* Ni4GeSi3 [No. 26]: SevenNet-0 (machine-learned potential) shear modulus (VRH average) 36.79 GPa, Hill Young's modulus EH 102.3 GPa
* Tl3TiF6 [Fm-3m]: PBE lattice constant a 9.317 Å, volumetric mass density 6.365 g cm⁻³, average nearest-neighbour interatomic distance 2.296 Å
* AgSbCl4 [No. 12], +2% (100) biaxial strain: PBE+D3(BJ) theoretical VBM–CBM gap 1.55 eV
* Mg2C [Fm-3m]: LDA effective mass of electrons 0.26 m0
* ScGe2SbS5 [P3m1]: LDA formation enthalpy -0.89 eV per atom
* YInN2 [No. 156]: revTPSS formation enthalpy -0.82 eV per atom
* CsRbCd2F6 [No. 225], +2% strain applied along the [111] axis: RPBE theoretical VBM–CBM gap 3.35 eV
* Pb4S3Se [R-3m]: PET-OMAD-S (machine-learned potential) average volume per atom 26.4 Å³/atom